Calculations on the beryllium-zinc pair (Be_Ga–Zn_Ga) in wurtzite gallium nitride (charge -1, spin 1/2, about C1 symmetry, nucleus: Ga with 4 N at 1.94 to 1.97 Å, 3.45 Å from the atom with the most spin) with HSE06 hybrid DFT (remark: the isotropic part lacks core polarization) yield a ⁶⁹Ga isotropic hyperfine coupling of -15.1 MHz and a b(⁶⁹Ga) (axial hf term, A∥ = a + 2b) of 0.51 MHz.